Simulation summary

fluorinated MgO(111), 13.1/nm² bridging F, 4.4/nm² adsorbed HF, A = 0.92 nm² per surface cell | RPBE//r2SCAN+rVV10 (remark: a rebuilt layer, which a real surface needn't reach) | E_vac(modified) − E_vac(unmodified), each relative to the potential deep in the slab: -0.86 eV
(2×1)-reconstructed Ge(100) carrying one H on every dimer atom and 4.7 adsorbed HCl/nm², A = 1.28 nm² per surface cell | r2SCAN+rVV10 (remark: a rebuilt layer, which a real surface needn't reach; this method missed its lab check on level shifts) | E_vac(modified) − E_vac(unmodified), each relative to the potential deep in the slab: 1.02 eV
GaN(0001) with every outermost Ga singly capped (OH:H₂O = 3:1), after adsorptive uptake of 3.8 HF nm⁻², A = 1.05 nm² per surface cell | RPBE//r2SCAN+rVV10 (remark: a rebuilt layer, which a real surface needn't reach; the polar slab has an unscreened field; the starting surface has a lower form) | E_vac(modified) − E_vac(unmodified), each relative to the potential deep in the slab: 0.73 eV
AlN(101̄0) + 13.0 Cl/nm² (adsorbed on the bare surface), A = 0.93 nm² per surface cell | r2SCAN+rVV10 (remark: a rebuilt layer, which a real surface needn't reach) | E_vac(modified) − E_vac(unmodified), each relative to the potential deep in the slab: 2.45 eV
a rearranged form of hydroxylated hexagonal La2O3(0001), with OH, after replacing 7.5 OH per nm² by Br, 1.20 nm² cell | HSE06//r2SCAN+rVV10 (remark: a rebuilt layer, which a real surface needn't reach) | E_vac(modified) − E_vac(unmodified), each relative to the potential deep in the slab: 2.05 eV
hydroxylated bixbyite Y₂O₃(111) surface bearing 3.1 bridging OH/nm², after 2.1 OH/nm² were substituted by Br, A = 1.94 nm² per surface cell | r2SCAN+rVV10 | E_vac(modified) − E_vac(unmodified), each relative to the potential deep in the slab: 1.42 eV
diamond(111), with one H on each top C atom, after replacing 4.6 H per nm² by F, 0.88 nm² cell | r2SCAN+rVV10 (remark: this method missed its lab check on level shifts) | E_vac(modified) − E_vac(unmodified), each relative to the potential deep in the slab: 1.31 eV
initially bare α-Al2O3(1-102), after replacing 8.2 O per nm² by S, 1.22 nm² cell | RPBE//r2SCAN+rVV10 (remark: a rebuilt layer, which a real surface needn't reach) | E_vac(modified) − E_vac(unmodified), each relative to the potential deep in the slab: 2.12 eV